First-principles data

* InSb (space group F-43m), on the lattice of GaSb: LDA K_0 108 GPa [lab value: unstrained InSb (zincblende, F-43m): bulk modulus = 46.5 GPa (ultrasonic)]
* CuMgP (space group Pnma): PBE K_0 94 GPa
* wurtzite AsIn: WC K_0 57 GPa [lab value: AsIn (phase not stated): bulk modulus = 57.9 GPa (293 K, from single-crystal elastic constants)]
* Mg3PdCu8 (space group P-4m2): EAM (force field) K_0 118 GPa
* BiLi₂O₆P (space group R3): PET-OMAD-S+D3(BJ) (machine-learned potential) K_0 84 GPa
* Sr2BiH (space group P4/mmm): PBE (remark: doubtful: differences from other cells or methods may come from unequal k-meshes, smearings or other settings) K_0 29 GPa
* PbTe (space group Fm-3m), at 4 GPa: PBEsol K_0 62 GPa [lab value: PbTe (Fm-3m) at ambient pressure: bulk modulus = 39.8 GPa]
* alpha-O₂Pb (space group Pbcn): PBEsol K_0 110 GPa [lab value: bulk modulus = 141 GPa (II)]
* SnSiC2 (space group P3m1): MACE-MPA-0 (machine-learned potential) K_0 154 GPa
* Zn2GaAl3O8 (space group Cm): SevenNet-0 (machine-learned potential) K_0 176 GPa
* GaS₂Tl (space group P-6m2): PET-OMat-S+D3(BJ) (machine-learned potential) K_0 32 GPa
* W (space group Im-3m): CHGNet 0.3.0 (machine-learned potential) K_0 264 GPa [lab value: bulk modulus = 323.2 GPa (300 K)]